DFT results

MoSi<sub>62</sub>Sb in R3m, #160 was studied in r²SCAN (remark: the magnetic order is undecided), where its largest atomic magnetic moment equals 0.67 μ_B, its saturation magnetisation μ_0M_s equals 0.01 T and its magnetic energy difference ΔE = E<sub>other</sub> − E<sub>FM</sub> (lowest-energy other order) equals 3 meV per magnetic atom.
Within r2SCAN+rVV10, Mg<sub>5</sub>Bi<sub>2</sub>Te<sub>2</sub> (112) in P-4m2, #115 is found to have an E<sub>surf</sub> of 0.53 J/m².